Computed values

Ba2Rh3Sn (R-3m) / DFT-r2SCAN / spectral width of the hyperbolic regime 0.00 eV / average interband ε₂ between 800 and 2500 nm 27
Ba2GaPt4Sn3 (P-4m2) / DFT-r2SCAN / spectral width of the hyperbolic regime 0.00 eV / average interband ε₂ between 800 and 2500 nm 38
Mg2Pt3Zn (Cmmm) / DFT-r2SCAN / spectral width of the hyperbolic regime 0.00 eV / average interband ε₂ between 800 and 2500 nm 17
Ir2Y5Zn (I4/mcm) / DFT-r2SCAN / spectral width of the hyperbolic regime 0.00 eV / average interband ε₂ between 800 and 2500 nm 45